Simulation summary

| crystal | symmetry | case | functional | remark | result |
|---|---|---|---|---|---|
| the aqueous cleavage of the Si-N bond of Si(NH2)F2-NHSiH3 (a cluster model of silicon nitride) by two HF | - | 3 further explicit waters, etchant at 1 mol/L, its parts already together, associative path | LC-ωPBE-D3(BJ)/SMD//B3LYP-D4 | this method missed its lab check; the change with temperature is unreliable; probably overstates the barrier, as another protonated group would leave first; rough, as its top isn't a saddle; ωB97M-V's Si-N barriers are far below those from measured etch rates | base-10 logarithm of the per-bond Eyring rate in s⁻¹ at 80 °C and a pre-associated etchant concentration of 1 mol L⁻¹ 5.0 |
| the reaction CH3Br* → CH3* + Br* on Si-terminated Mo5Si3(110) | - | - | optB88-vdW//rev-vdW-DF2 | not checked against measurements | ΔE$_{rxn}$ (species adsorbed separately) -1.85 eV |
| gaseous HfCp(OH)3 | - | name: (cyclopentadienyl)trihydroxohafnium | binary-encounter-Bethe (BEB) theory on G0W0 levels//ωB97X-D3(BJ) | not checked against measurements | electron-impact ionisation rate coefficient for Maxwellian electrons at kT = 2 eV 6.5e-16 m³/s; electron-impact ionisation rate coefficient for Maxwellian electrons at kT = 3 eV 4.9e-15 m³/s; electron-impact ionisation rate coefficient for Maxwellian electrons at kT = 5 eV 3.1e-14 m³/s; electron-impact ionisation rate coefficient for Maxwellian electrons at kT = 10 eV 1.6e-13 m³/s |
| amorphous mixed oxide of indium, gallium and zinc in the atomic proportions 1:3:6 | - | O atom (bonded to 1 In and 3 Zn; 2.65 Å from the defect) at an O vacancy holding two H (charge +2; as one H on metal and a hydroxyl; the missing O was bonded to 3 In and 1 Zn; nearest metals In at 2.2 Å, In at 2.4 Å, Zn at 2.5 Å, In at 3.1 Å and In at 3.2 Å) | r2SCAN | not checked against measurements; a learned potential made the glass; without the cell's charged background, about 0.2 eV higher per unit of positive charge; with the core hole its sign may differ | initial-state O 1s binding energy relative to the average for oxygen in the defect-free film 0.58 eV; defect-induced initial-state shift in the O 1s binding energy of the same atom 0.30 eV |
| amorphous mixed oxide of indium, gallium and zinc in the atomic proportions 1:4:1 | - | Ga atom (bonded to 4 O; to 6 O without the defect; 3.99 Å from the defect) at interstitial H (charge -1; as a hydroxyl; nearest metals Ga at 2.5 Å, In at 2.7 Å, In at 2.8 Å, In at 3.2 Å and Ga at 3.2 Å) | HSE06 on r²SCAN geometries | such values missed their lab check; a learned potential made the glass; metals trap two of the electrons, and in HSE06 such forms are almost never as stable as charge +1 | C_Q (e²qQ/h) of ⁷¹Ga 26.0 MHz |
| non-crystalline In$_{2}$O$_{3}$ | - | O atom (bonded to 4 In; 3.86 Å from the defect) at interstitial H (charge -1; as a hydroxyl; nearest metals In at 2.3 Å, In at 2.6 Å, In at 2.7 Å, In at 2.9 Å and In at 3.0 Å) | LAK on r²SCAN geometries | such values missed their lab check; a learned potential made the glass; metals trap two of the electrons, and in HSE06 such forms are almost never as stable as charge +1; includes a lasting rearrangement of the glass | nuclear quadrupole coupling constant C_Q of ¹⁷O -1.70 MHz |
| Zn4SeS3 | P-43m | As on Zn's site, an ordered alloy, with the pure elements as reservoirs | HSE06 | not checked against measurements | formation energy in the -1 charge state with the Fermi level at the valence band maximum 6.31 eV |
| gallium zinc oxide (amorphous, 5 Ga per 1 Zn) | - | Ga atom (bonded to 4 O at 1.83 to 1.91 Å), defect-free, melt-quenched sample 3 | LAK on r²SCAN geometries | such values missed their lab check; a learned potential made the glass | C_Q (e²qQ/h) of ⁷¹Ga 20.4 MHz |
| C | Fd-3m | Ge$_{\mathrm{C}}$–H$_{\mathrm{i}}$ complex, M$_{tot}$ = 0 μ_B at q = +1, M$_{tot}$ = 1 μ_B at q = 0 | HISS | it has rearranged away from the named sites; the pair isn't bound at some charges; such values missed their lab check | vertical transition energy for radiative electron capture, initial charge state +1 3.66 eV; vertical excitation energy from the defect level to the CBM, initial charge state 0 4.54 eV; vertical photoluminescence energy for hole capture at charge 0 1.48 eV; vertical absorption energy for exciting a valence band electron to the defect at charge +1 2.36 eV |
| bare monoclinic HfO2(001) | - | surface Hf atom (bonded to 5 O, and to N of the adsorbate; 0.9 Å below the adsorbate-free surface's top heavy atom) beside intact adsorbed N2O, coverage 0.95 per nm² | PBEsol ΔSCF on r²SCAN+rVV10 geometries | its lab check passed, but had no case like this; the surface is metastable, as it has a lower form; its calibration, in a metal, may not carry over; less sure for a transition metal in a compound | binding energy E$_{b}$ of the hafnium 4f7/2 level with respect to the vacuum level of the surface without adsorbates (calibrated to one measured line) 22.07 eV |
| an O vacancy near the interface of amorphous Al2O3 on monolayer WSe2 | - | 2.1 Å into the amorphous Al2O3 from interface 1, total charge +1, reaction: H in the O vacancy → the vacancy + H on a nearby anion | r²SCAN+rVV10 + transition-state theory with a kT/h prefactor | one path at one site in one model; may include a change elsewhere in the stack; an end point may not be fully relaxed; the path dips below its start; the reactants have a lower arrangement; not checked against measurements | log10 of the forward rate constant (s⁻¹) from the ZPE-corrected barrier at 125 °C -16.9; log10 of the forward rate constant (s⁻¹) from the ZPE-corrected barrier at 400 °C -4.5 |
| TiB2 | P6/mmm | Li on Ti's site, rich limits set by the pure elements or spontaneous vacancies, ignoring other compounds | PBEsol on r²SCAN geometries | not checked against measurements; may not be converged with the cell's size | dissolution energy of Li from bulk Li (Ti-rich) 3.38 eV; dissolution energy of Li from bulk Li (B-rich) -0.01 eV |